DFT results

Compound & System & Functional & Remark & Result \\
\hline
Si$_3$N$_4$ (amorphous, 4.3 F and 4.3 NH per nm² of surface) & reaction N-H* + Ru(PhEt)(Et-chd) → N-Ru(PhEt)(Et-chd·H)* (Ru(PhEt)(Et-chd) = (1-ethyl-1,4-cyclohexadiene)(ethylbenzene)ruthenium), 1.16 nm² cell, gas at 10 Pa & transition-state theory on optB88-vdW//r2SCAN+rVV10 & r2SCAN+rVV10 missed its lab check on sticking probabilities; a lower path may exist; crowded by its periodic images; its edge-sharing tetrahedra may be unusually reactive; one patch of a glass that a learned potential made; the path runs on past a lower product; the product can fall back, so it assumes a further step that takes 1 s; the saddle may be that of another motion; the slab has a lower form; with estimated vibrations & log10 of the net turnover frequency in s⁻¹ at 150 °C, neglecting competing reactions -16.3; log10 of the net turnover frequency in s⁻¹ at 250 °C, neglecting competing reactions -16.2; log10 of the net turnover frequency in s⁻¹ at 350 °C, neglecting competing reactions -16.1; log10 of the net turnover frequency in s⁻¹ at 450 °C, neglecting competing reactions -16.1 \\
disordered RuO$_2$/Ru(0001) with 3.8 OH nm⁻², a stand-in for ruthenium's native oxide & H2 adsorbed on a full inhibitor layer of aniline (bound by aniline + OH* → C6H6N* + H2O; 3.8 per nm²), 1.57 nm² cell & r2SCAN+rVV10 & this method missed its lab check on layers' densities and losses; one patch of a glass that a learned potential made & adsorption energy of the intact molecule, negative when bound -0.05 eV \\
non-crystalline SiO$_2$ with 4.1 surface OH groups per square nanometer & reaction CoCp(CO)2 → Co(C5H5)(CO)* + CO (CoCp(CO)2 = dicarbonyl(cyclopentadienyl)cobalt) at a full inhibitor layer of acetic acid (bound by AcOH + OH* → C2H3O2* + H2O; 3.4 per nm²), 1.45 nm² cell, gas at 10 Pa & transition-state theory on ωB97M-V//r2SCAN+rVV10 & not checked against measurements; from a constrained structure, not a true saddle; one patch of a glass that a learned potential made; the slab has a lower form; with estimated vibrations & log10 of the net turnover frequency in s⁻¹ at 150 °C, neglecting competing reactions -15.1; log10 of the net turnover frequency in s⁻¹ at 250 °C, neglecting competing reactions -12.2; log10 of the net turnover frequency in s⁻¹ at 350 °C, neglecting competing reactions -10.3 \\
bare cubic TaN(100), distorted versus amorphous SiO2 with 4.1 OH per nm² & initial uptake of trichloro(cyclopentadienyl)hafnium with no inhibitor, precursor at 10 Pa & transition-state theory on r2SCAN+rVV10 (no better than guessing on published processes) & this method missed its lab check on sticking probabilities; first steps on ideal surfaces, not a film's selectivity; one patch of a glass that a learned potential made; the slab has a lower form; this approach missed its lab check on selectivity; uptake on SiO2 may be too low; uptake on TaN(100) may be too high & log10 of the uptake rate on TaN(100) over that on SiO$_2$ at 150 °C 1.2; log10 of the uptake rate on TaN(100) over that on SiO$_2$ at 250 °C 2.2; log10 of the uptake rate on TaN(100) over that on SiO$_2$ at 350 °C 2.8 \\
clean c-TaN(100), distorted & MoO2Cl2 adsorbed on a full inhibitor layer of (dimethylamino)trimethylsilane (bound by SiMe3(NMe2) → SiC5H14N* + ½ H2; 1.9 per nm²), less one molecule per cell,, 1.54 nm² cell & r2SCAN+rVV10 & a better pose may have been missed; its electronic state is in doubt; the ideal slab's distortion is peculiar to this cell & closest approach of the molecule's Cl to any surface Ta atom 2.42 Å; closest approach of the molecule's O to any surface Ta atom 1.88 Å; height of the precursor's Mo relative to the undisturbed layer's topmost non-H atom -2.9 Å; net charge of the adsorbed molecule by Bader charge analysis -1.92 e \\
bare Mo(110) & reaction Ru(acac)2(CO)2 → Ru(acac)(CO)2* + acac* (Ru(acac)2(CO)2 = bis(acetylacetonato)dicarbonylruthenium), 1.54 nm² cell & rev-vdW-DF2//r2SCAN+rVV10 & not checked against measurements; a structure isn't fully relaxed & reaction energy with the products still adsorbed, referenced to the separated reactants -5.71 eV \\
clean W(110) surface & reaction Hf(NMe2)4 → Hf(NMe2)3* + NMe2* (Hf(NMe2)4 = tetrakis(dimethylamido)hafnium) at a full inhibitor layer of aniline (bound by aniline → C6H6N* + ½ H2; 2.7 per nm²), less one molecule per cell,, 1.48 nm² cell & optB88-vdW//r2SCAN+rVV10 & not checked against measurements; from a constrained structure, not a true saddle & transition-state energy referenced to the reactants at infinite separation 0.34 eV; ΔE‡ (from the adsorbed state) 1.52 eV; shift of the transition-state energy by the inhibitor, inhibited less uninhibited surface, each at its best site 3.30 eV \\
clean TiN (100) facet & tricarbonyl(trimethylenemethane)ruthenium adsorbed on a full inhibitor layer of pinacolborane (bound by HBpin → HBpin*; 2.2 per nm²), 1.78 nm² cell, gas at 10 Pa & transition-state theory on optB88-vdW//r2SCAN+rVV10 & not checked against measurements; with estimated vibrations & common logarithm of the fraction of sites occupied by the intact molecule at equilibrium at 250 °C, disregarding reactions -9.5 \\